First-principles data

Q: What does RPBE give for Ir3Fe9B4(11-1) (Pm, monoclinic)?
A: The RPBE adsorption energy of OH is -1.03 eV, the RPBE adsorption energy of OOH is 2.41 eV and the OH adsorption energy minus OOH adsorption energy using the RPBE functional is -3.438 eV.

Q: What does RPBE give for Zn2HfGe(111) (P4/mmm, tetragonal)?
A: The RPBE adsorption energy of OH is -1.00 eV, the Ead of Cl using RPBE is -1.47 eV and the ΔE_Cl* − ΔE_OH* from RPBE is -0.466 eV.

Q: What does RPBE give for the (10-10) surface of GaTi4N3 (P63/mmc) (slab: large)?
A: The RPBE adsorption energy of OH is -1.30 eV.

Task: estimate the RPBE result for Sn2CuSb3 (Cc, monoclinic) (remark: relaxed again to a volume 9% larger than its try's).
Answer: RPBE adsorption energy of OH -0.05 eV

Task: estimate the RPBE result for PtB(0001) (R-3m, rhombohedral) (slab: large).
Answer: RPBE adsorption energy of OH -0.02 eV

Q: What does RPBE give for Pd3Te8(10-10) (R-3, rhombohedral)?
A: The RPBE adsorption energy of OH is 0.92 eV, the RPBE adsorption energy of OOH is 4.27 eV and the OH adsorption energy minus OOH adsorption energy using the RPBE functional is -3.354 eV.

Q: What does RPBE give for Ga5CoY (P4/mmm, tetragonal)?
A: The RPBE adsorption energy of OH is -0.86 eV.

Task: estimate the RPBE result for Ta4TiS10(0001) (R3m, rhombohedral).
Answer: RPBE adsorption energy of OH 1.48 eV

Task: estimate the RPBE result for TiCu2Te3(001) (C2/m, monoclinic) (slab: large) (remark: relaxed again to a volume 9% larger than its try's).
Answer: RPBE adsorption energy of OH -0.07 eV, RPBE adsorption energy of OOH 3.35 eV and OH adsorption energy minus OOH adsorption energy using the RPBE functional -3.423 eV

Task: estimate the RPBE result for MnP-type RuP(011).
Answer: RPBE adsorption energy of OH -0.06 eV, RPBE adsorption energy of COOH -0.31 eV and OH adsorption energy minus COOH adsorption energy using the RPBE functional 0.25 eV

Task: estimate the RPBE result for Ir2DySi2(001) (I4/mmm, tetragonal).
Answer: RPBE adsorption energy of OH -1.32 eV

Task: estimate the RPBE result for Zn15Sm2Li2(0001) (R-3m, rhombohedral) (remark: relaxed again to a volume 8% larger than its try's).
Answer: RPBE adsorption energy of OH -0.88 eV